DFT results

Crystal  Space group  Functional  Magnetovolume expansion [%]  Degree of lattice deformation between the magnetic and nonmagnetic structures [%]
Fe4AlGe  C2/m  r2SCAN meta-GGA  10.80  2.27